First-principles data

formula  symmetry  system  theory  remark  magnetic moment [μB/atom]  lab value
tetragonal Mn₃ZnF₈  P4̄2m  uniaxially strained by -2.4% along [001]  PBEsol  -  0.42  -
Nd2ZnO4  I4/mmm  -  PBE  -  0.87  -
orthorhombic MnFeNi₂  Pmmm  -  PBEsol  not the ground state  1.21  -
rhombohedral Mn₂Te₃  R3̄c  +1.6% (0001) biaxial strain  PBEsol  -  0.00  -
tetragonal SrRuO₃  P4/mmm  -  r²SCAN  -  0.00  SrRuO3 (orthorhombic perovskite, Pnma): saturation moment per atom 0.28 μB
tetragonal CsTiICl₂  P4/mmm  -  PBE  -  0.40  -
Fe4CoNi3  P4mm  +1.2% biaxial strain in the (100) plane  revPBE  -  1.72  -
tetragonal Li₂La₂V₃O₁₀  I4/mmm  -  PBE+U  -  0.18  -